First-principles data

formula; space group; theory; remark; direct optical absorption onset E_onset at 1 μm⁻¹ [eV]; calculated E_onset − Eg [eV]; direct optical absorption onset E_onset at 10 μm⁻¹ [eV]; α at 589 nm (direct transitions only) [per μm]; photovoltaic efficiency limit of a 0.5 μm film from direct optical transitions [%]
C4H6ClN3Zn; P21/c; r²SCAN+rVV10 shifted to the HSE06 gap; -; 6.27; 0.12; 6.52; 0.00; 0.0
Li3CuSe2; Ibam; r²SCAN shifted to the HSE06 gap; -; 3.65; 0.53; 4.14; 0.00; 1.1
C7H16AgB11N4; P-1; r²SCAN+rVV10 shifted to the HSE06 gap; -; 6.03; 0.05; 6.28; 0.00; 0.0
C14H20CoN10O8; P-1; r²SCAN+rVV10 shifted to the HSE06 gap; -; 6.07; 1.58; 6.58; 0.00; 0.0
PH4I; P4/nmm; r²SCAN+rVV10 shifted to the HSE06 gap; -; 4.91; 0.09; 5.13; 0.00; 0.0
LiCl·H2O; Cmcm; r²SCAN shifted to the HSE06 gap; -; 6.99; 0.05; 7.57; 0.00; 0.0
CdF2·2H2O; C2/m; r²SCAN+rVV10 shifted to the HSE06 gap; -; 6.15; 0.25; 7.75; 0.00; 0.0
Cs2CaCuBr5; Cmc2_1; r²SCAN+rVV10 shifted to the HSE06 gap; -; 3.91; 0.09; 5.42; 0.00; 0.1
KIn(CO3)2; R-3; r²SCAN shifted to the HSE06 gap; -; 6.13; 0.74; 6.57; 0.00; 0.0
Cs3GeF7; P4/mbm; r²SCAN shifted to the HSE06 gap; -; 8.96; 2.03; 9.16; 0.00; 0.0
SrSc4Si5O17; P2_1/m; r²SCAN shifted to the HSE06 gap; -; 6.70; 0.22; 7.11; 0.00; 0.0
LiZnF3; R3c; r²SCAN shifted to the HSE06 gap; -; 8.05; 1.02; 8.60; 0.00; 0.0
AgCrF4; Pmna; r²SCAN+U shifted to the HSE06 gap; -; 4.67; 0.27; 5.19; 0.00; 0.0
C5H5CoN2S2; P2_1/c; r²SCAN+rVV10 shifted to the HSE06 gap; -; 2.97; 0.12; 3.08; 0.00; 4.6
Cd2I3Br; Pmm2; r²SCAN+rVV10 shifted to the HSE06 gap; -; 3.16; 0.15; 4.18; 0.00; 3.2
SrGeF6; R-3; r²SCAN shifted to the HSE06 gap; -; 9.22; 0.43; 9.63; 0.00; 0.0
NaSmSiO4; Pnma; r²SCAN shifted to the HSE06 gap; 4f levels left out; 6.48; 0.67; 7.24; 0.00; 0.0
Cs3La2SmS6; C2/m; r²SCAN+rVV10 shifted to the HSE06 gap; 4f levels left out; 3.48; 0.26; 3.67; 0.00; 1.3
Tl2ZnBr4; P2_1/m; r²SCAN shifted to the HSE06 gap with spin–orbit coupling; -; 3.84; 0.07; 4.25; 0.00; 0.2
C2H9Ag2N2S3Sb; Pc; r²SCAN+rVV10 shifted to the HSE06 gap; -; 3.22; 0.12; 3.30; 0.00; 2.6
SrGaAlSe4; P4/nbm; r²SCAN+rVV10 shifted to the HSE06 gap; -; 3.15; 0.39; 3.72; 0.00; 2.6
Al3O4F; Cc; r²SCAN shifted to the HSE06 gap; -; 7.58; 0.18; 8.72; 0.00; 0.0
C22H20CdN6O10; P-1; r²SCAN+rVV10 shifted to the HSE06 gap; -; 3.31; 0.04; 3.32; 0.00; 2.2
La2CuPtO6; C2/m; r²SCAN shifted to the HSE06 gap; -; 2.96; 0.13; 3.06; 0.00; 4.8